Calculated properties

## C10H7F3O3 (space group #2)
r²SCAN+rVV10 results
electron occupation of the 2p subshell per carbon atom: 2.5
centroid of the occupied C 2p PDOS (E_VBM = 0): -5.12 eV
electron occupation of the 1s subshell per hydrogen atom: 0.6
centroid of the occupied H 1s PDOS (E_VBM = 0): -5.59 eV
electron occupation of the 2p subshell per oxygen atom: 4.6
centroid of the occupied O 2p PDOS (E_VBM = 0): -4.11 eV

## CsCdCo2Br8 (space group #148)
r²SCAN+U+rVV10 results
V/N: 30.4 Å^3/atom

## Zr3ZnAl3 (space group C2/m)
r2SCAN results
modulus of elasticity in shear: 62.1 GPa
E-modulus: 157 GPa
Poisson ratio: 0.27
calculated density: 5.30 g/cm^3
bulk modulus of elasticity: 112 GPa
universal elastic anisotropy index: 2.3

## Ra2GaGeN (space group P21/m)
r²SCAN+rVV10 results
E_form: -0.64 eV/atom